According to HSE06, ordered CuScSe0.5S0.5Te (space group C2) has a conduction-band effective mass of 0.48 m₀.
According to vdW-DF-cx, BAl3P3Sb (space group Amm2) has a conduction-band effective mass of 0.34 m₀.
At the PBEsol level, CaBiBS4 (space group C2/m) (remark: doubtful) shows a conduction-band effective mass of 0.41 m₀.
According to r2SCAN, ZnSnBr6 (space group R-3) has a conduction-band effective mass of 0.37 m₀.
According to TM, Sr2CdS3 (space group Immm) has a conduction-band effective mass of 0.27 m₀.
At the TASK level, RbCs2P (space group Fm-3m) shows a conduction-band effective mass of 0.51 m₀.
At the PBEsol+U level, BaLa2TiO6 (space group R3) shows a conduction-band effective mass of 2.48 m₀.
At the PBEsol level, Li2CdSiSe4 (space group I-4) shows a conduction-band effective mass of 0.25 m₀.
According to PBEsol, ordered Mg0.5Zn0.25Cd0.25Se (space group I-4) has a conduction-band effective mass of 0.14 m₀.
At the LDA level, RbBiTe2 (space group R-3m) shows a conduction-band effective mass of 0.13 m₀.
According to LDA, NaAlS2 (space group C2/c) (remark: doubtful: it relaxed to a cell whose proportions differ from the given one's by over 8%) has a conduction-band effective mass of 0.26 m₀.
According to r2SCAN, Na2CdZnP2 (space group P-6m2) has a conduction-band effective mass of 0.12 m₀.